With r2SCAN, we obtain for Ta5Ti (space group #11) a volume of 17.9 Å³/atom.
Calculations on Zr2MnTl2Se6 (space group #12) with r2SCAN+rVV10 yield a volume of 27.2 Å³/atom.